Computed values

- α-cristobalite SiO2(101) with 4.9 single silanols per nm², band of the bend of CH bonded to two C and Ir (the 4th highest in wavenumber of 5 such; 2 modes per cell) at the reacting site after the step O-H* + Ir(MeCp)(chd) → O-Ir(chd)* + MeCpH (chd = 1,3-cyclohexadiene), 1.6 nm² cell: rev-vdW-DF2 (remark: such values missed their lab check in r2SCAN+rVV10; the product may have lower forms) harmonic wavenumber (intensity-weighted mean) 867 cm-1